Simulation summary

According to r2SCAN ΔSCF on r2SCAN+rVV10 geometries, a surface Ga atom (bonded to 3 O, and to N of the adsorbate; level with the adsorbate-free surface's top heavy atom; one of 2 alike) beside the adsorbed product of the step Hf(NMe2)4 → Hf(NMe2)3* + NMe2* on bare β-Ga2O3(010) (coverage 0.73 per nm²) (remark: its lab check passed, but had no case like this; the surface is metastable, as it has a lower form; its calibration, in a metal, may not carry over; the product may have lower forms) has a binding energy Eb of the gallium 2p3/2 level with respect to the vacuum level of the surface without adsorbates (calibrated to one measured line) of 1122.76 eV.